crystal & space group & system & functional & remark & total magnetic moment per atom [μB/atom] & experimental value \\
\hline
FeVO4-II & - & under +1.5% shear between [010] and [001] & PBEsol & - & 0.80 & - \\
MnFePtPd & Cmmm & +2% biaxial strain in the (001) plane, other dimensions held & PBEsol & - & 1.84 & - \\
vanadium niobium oxide (VNbO4) & Cmmm, orthorhombic & (100) plane strained biaxially by -1% & AM05 & - & 0.30 & - \\
lanthanum praseodymium zinc silicide (LaPrZn6Si4) & P6/mmm, hexagonal & (0001) plane strained biaxially by +1.2% & r2SCAN & - & 0.25 & - \\
yttrium vanadium oxide (YVO3) & Pm-3m, cubic & - & PBE & doubtful & 0.12 & - \\
Ti6Mn2BC4 & R-3m, rhombohedral & - & PBE & - & 0.37 & - \\
Fe3Ni3Si2 & Pmmm & +2% biaxial strain in the (100) plane & PBEsol & - & 0.80 & - \\
Ni-Al compound Ni3Al & Pm-3m, cubic & constrained to the Ni3Sb lattice & PBEsol & - & 0.18 & unstrained Ni3Al (L12, Pm-3m): saturation moment per atom 0.0575 μB \\
CdMnSeTe & R3m, rhombohedral & +2% strain applied along the [0001] axis & PBE+U & not the ground state & 1.25 & - \\
FeCoB & Ima2 & - & r2SCAN & - & 1.20 & - \\
barium strontium ruthenium oxide (BaSrRu2O6) & Imm2, orthorhombic & (001) plane strained biaxially by +1% & LDA & doubtful & 0.25 & - \\
Co-Au-Ag compound CoAuAg2 & Pmm2, orthorhombic & spins antiparallel between neighbouring (100) planes & PBEsol & - & 0.00 & - \\